| Crystal | Space group | Case | Functional | Remark | Result |
|---|---|---|---|---|---|
| ZnAg$_2$Sc | Fm-3m, cubic | - | r2SCAN | - | density of states within about 0.2 eV of the Fermi level 0.578 states/eV per atom; mean Fermi velocity 5.506 10⁵ m/s; Drude plasma energy (mean over directions) 5.405 eV; resistivity times mean free path, ρλ (mean over directions) 10.47 10⁻¹⁶ Ω m² |
| FeSi | Pm-3m | +3% biaxial strain in the (001) plane, other dimensions held | HSE06 | doubtful | density of states within about 0.2 eV of the Fermi level 0.054 states/eV per atom |